Simulation summary

With PBEsol+DMFT, we obtain for Se4VZr [P2/m] a largest lasting moment of a d shell in the paramagnet of 1.105 μB and a largest instantaneous moment of a d shell of 2.032 μB. With PBEsol+DMFT, we obtain for Cu4Rh3 [I4/mmm] a largest lasting moment of a d shell in the paramagnet of 0.215 μB, a largest instantaneous moment of a d shell of 1.278 μB and a mass enhancement of the quasiparticles of 1.231. With PBEsol+DMFT, we obtain for AlAsNi5 [P4/mmm] a largest lasting moment of a d shell in the paramagnet of 0.044 μB and a largest instantaneous moment of a d shell of 0.990 μB. With PBEsol+DMFT, we obtain for Fe3RuY2 [P63/mmc] a largest lasting moment of a d shell in the paramagnet of 1.250 μB, a largest instantaneous moment of a d shell of 2.147 μB and a mass enhancement of the quasiparticles of 2.577.